Calculated properties

compound; space group; theory; result
Sr8Bi5I; I-4, #82; r2SCAN meta-GGA; "density 5.86 g/cc; energy above the convex hull of competing phases -21 meV/atom; cohesive energy per atom 3.17 eV atom⁻¹"
CaNiSi; P4/nmm, #129; r2SCAN meta-GGA; volume 18.4 Å^3/atom